{"compound": "amorphous In-Ga-Zn oxide (In:Ga:Zn = 5:1:6)", "system": "O atom (bonded to 4 Zn at 1.91 to 2.34 Å), defect-free, quenched sample 1", "method": "HSE06 on r2SCAN geometries", "remark": "such values missed their lab check; a learned potential made the glass", "NQCC C_Q for ¹⁷O [MHz]": 4.79}
{"compound": "gas-phase dissociative electron attachment e⁻ + n-C3F7OCH3 → CH3OCF2CFCF3⁻ + F", "system": "parent molecule: heptafluoropropyl methyl ether", "method": "r2SCAN-D4//ωB97X-D3(BJ)", "remark": "not checked against measurements", "0 K thermochemical threshold energy [eV]": 2.78}
{"compound": "NH3* dissociation into NH2* + H* on the Ir(111) surface at an acac coverage of 3.1 nm⁻²", "system": "1.61 nm² cell, acac: acetylacetonate", "method": "r2SCAN+rVV10//rev-vdW-DF2", "remark": "the same calculation in rev-vdW-DF2 missed its lab check on clean surfaces' barriers; the layer rearranges into a lower form than its reference; the layer has a lower arrangement that the search missed; the search may have missed a lower arrangement of the layer", "reverse barrier referenced to the products adsorbed separately [eV]": 0.61}
{"compound": "polar Pca2₁ phase of HfO2 with 3.12 cat.% Te", "system": "cell and ions relaxed to zero stress, single Hf31TeO64 SQS cell", "method": "r2SCAN", "remark": "not checked against measurements", "mean electronic dielectric constant": 4.78}